Q: What does r²SCAN give for PbO2 (lead dioxide) in P-3m1?
A: The net spin moment is 0.0 Bohr magnetons per atom.

Q: What does r²SCAN give for Ba13Ta16O48 in P-6m2?
A: The volume is 15 Å³ per atom.